Calculated properties

Within LDA, a (11-20)-oriented surface of ZnPbSSe (P3m1, #156) (3.9 Å thick film) (remark: doubtful: the cells may differ in a second way, such as a distortion that only some of them made, so their differences needn't come from the stated change) is found to have an average distance from each atom to its closest neighbor of 2.374 Å, a slab thickness between the outermost nuclei of 2.396 Å and a min. internuclear distance of 2.223 Å. A (001)-oriented surface of Fe2As (P4/nmm, #129) (5.8 Å thick film) was studied in PBEsol, where its average distance from each atom to its closest neighbor equals 2.454 Å, its slab thickness between the outermost nuclei equals 3.531 Å and its min. internuclear distance equals 2.425 Å. Within PBE, a (100)-oriented surface of ZnMg2O3 (C2/m, #12) (19.2 Å thick film) is found to have an average distance from each atom to its closest neighbor of 2.123 Å, a slab thickness between the outermost nuclei of 17.13 Å and a min. internuclear distance of 2.096 Å. Within LDA, the (100) surface of PtNiSi2 (Pmn21) (5.2 Å film) is found to have an average distance from each atom to its closest neighbor of 2.275 Å, a slab thickness between the outermost nuclei of 3.397 Å and a min. internuclear distance of 2.213 Å. Within PBE, the (010) surface of ZrTi3N4 (C2/m) (4.6 Å film) is found to have an average distance from each atom to its closest neighbor of 2.050 Å, a slab thickness between the outermost nuclei of 3.009 Å and a min. internuclear distance of 2.000 Å. The (100) surface of Pt3Se4Te2 (C2/m) (6.7 Å film) was studied in PBE, where its average distance from each atom to its closest neighbor equals 2.536 Å, its slab thickness between the outermost nuclei equals 5.378 Å and its min. internuclear distance equals 2.490 Å. Within PBE, the (0001) surface of Fe2Ni (P-3m1) (12.3 Å film) is found to have an average distance from each atom to its closest neighbor of 2.407 Å, a slab thickness between the outermost nuclei of 11.26 Å and a min. internuclear distance of 2.314 Å. Within PBEsol, a (110)-oriented surface of CsCl-type RuSi (Pm-3m, #221) (6.2 Å thick film) is found to have an average distance from each atom to its closest neighbor of 2.484 Å, a slab thickness between the outermost nuclei of 4.157 Å and a min. internuclear distance of 2.446 Å. A (010)-oriented surface of GaAlScN3 (C2/c, #15) (9.3 Å thick film) was studied in PBE, where its average distance from each atom to its closest neighbor equals 2.039 Å, its slab thickness between the outermost nuclei equals 7.587 Å and its min. internuclear distance equals 1.979 Å. Within PBE, a (010)-oriented surface of NiPtZr2 (P21/m, #11) (4.2 Å thick film) is found to have an average distance from each atom to its closest neighbor of 2.511 Å, a slab thickness between the outermost nuclei of 2.164 Å and a min. internuclear distance of 2.469 Å. Within r2SCAN, the (11-20) surface of Cd3S2Se (P-3m1) (7.7 Å film) is found to have an average distance from each atom to its closest neighbor of 2.576 Å, a slab thickness between the outermost nuclei of 6.406 Å and a min. internuclear distance of 2.536 Å. Within PBEsol, a (11-20)-oriented surface of HgGeSb2 (R3m, #160) (6.7 Å thick film) is found to have an average distance from each atom to its closest neighbor of 2.650 Å, a slab thickness between the outermost nuclei of 5.301 Å and a min. internuclear distance of 2.538 Å. Within PBE, a (110)-oriented surface of ZnCo2Fe (P4/mmm, #123) (6.1 Å thick film) is found to have an average distance from each atom to its closest neighbor of 2.418 Å, a slab thickness between the outermost nuclei of 4.392 Å and a min. internuclear distance of 2.383 Å. Within PBE, a slab model of the (110) surface of Fe (about 8 Å thick, with nickel in place of the outermost iron) is found to have an average distance from each atom to its closest neighbor of 2.399 Å, a vertical distance between the top and bottom atoms of 5.943 Å and a substituent–host NN distance in the slab of 2.399 Å. A slab model of the (11-20) surface of GeTe (about 10 Å thick, with tin in place of the outermost germanium) was studied in PBEsol, where its average distance from each atom to its closest neighbor equals 2.829 Å, its vertical distance between the top and bottom atoms equals 8.325 Å and its substituent–host NN distance in the slab equals 2.868 Å. A (10-11)-oriented surface of Al2S3 (R-3c, #167) (5.0 Å thick film) was studied in PBE, where its average distance from each atom to its closest neighbor equals 2.246 Å, its slab thickness between the outermost nuclei equals 4.941 Å and its min. internuclear distance equals 2.176 Å. Within PBEsol, the (110) surface of Ag3Br2I (I4/mmm) (11.6 Å film) is found to have an average distance from each atom to its closest neighbor of 2.811 Å, a slab thickness between the outermost nuclei of 9.364 Å and a min. internuclear distance of 2.758 Å. Within PBEsol, a (11-20)-oriented surface of Sn2CuCo (P-3m1, #164) (6.0 Å thick film) is found to have an average distance from each atom to its closest neighbor of 2.524 Å, a slab thickness between the outermost nuclei of 3.881 Å and a min. internuclear distance of 2.506 Å. Within PBE, a (11-20)-oriented surface of Mg3SSeTe (P3m1, #156) (6.4 Å thick film) is found to have an average distance from each atom to its closest neighbor of 2.512 Å, a slab thickness between the outermost nuclei of 5.044 Å and a min. internuclear distance of 2.377 Å. Within PBEsol, a (110)-oriented surface of L10 NiCo (6.9 Å thick film) is found to have an average distance from each atom to its closest neighbor of 2.367 Å, a slab thickness between the outermost nuclei of 5.046 Å and a min. internuclear distance of 2.353 Å. A (110)-oriented surface of Th (Fm-3m, #225) (10.5 Å thick film) was studied in r2SCAN, where its average distance from each atom to its closest neighbor equals 3.480 Å, its slab thickness between the outermost nuclei equals 8.635 Å and its min. internuclear distance equals 3.470 Å. Within PBEsol, a (11-20)-oriented surface of Nb2CN (P-6m2, #187) (4.5 Å thick film) is found to have an average distance from each atom to its closest neighbor of 2.096 Å, a slab thickness between the outermost nuclei of 2.773 Å and a min. internuclear distance of 2.042 Å. A nanosheet of TiSSe (R3m, #160) (3-layer-thick film) was studied in PBE+D3(BJ), where its average distance from each atom to its closest neighbor equals 2.471 Å, its vertical distance between the top and bottom atoms equals 15.32 Å and its mean interlayer spacing ⟨d⟩ equals 6.095 Å. A (010)-oriented surface of Pt2Mo-type Ni2V (8.9 Å thick film) was studied in PBE, where its average distance from each atom to its closest neighbor equals 2.491 Å, its slab thickness between the outermost nuclei equals 7.133 Å and its min. internuclear distance equals 2.456 Å.